Computed values

* InGaZnO₄ in a low-density amorphous state at 4.75 g/cm³, O atom (neighbours Ga at 1.79 Å (which has 4 O), In at 2.09 Å (5 O), In at 2.21 Å (4 O); 2.82 Å from the defect) at an O vacancy (charge 0; the missing O was bonded to 1 In, 1 Ga and 1 Zn; nearest metals In at 1.5 Å, Zn at 1.7 Å, Ga at 2.7 Å, Zn at 2.9 Å and Zn at 3.5 Å): r²SCAN with half a core hole (remark: such values missed their lab check; a learned potential made the glass; includes a lasting rearrangement of the glass) change in oxygen K-edge X-ray absorption onset energy from that of the same atom without the defect -0.42 eV, ΔE_centroid (O K-edge XAS, relative to the same atom without the defect) -0.09 eV
* α-cristobalite SiO₂(101) with single silanols (one OH per surface Si) at 4.9 per nm², reaction O-H* + Hf(NEt2)4 → O-Hf(NEt2)3* + HNEt2 (first ligand exchange), 1.63 nm² simulation cell: RPBE//r²SCAN+rVV10 (remark: not checked against measurements; other bonds change too) energy of the separated products relative to the separated reactants -1.49 eV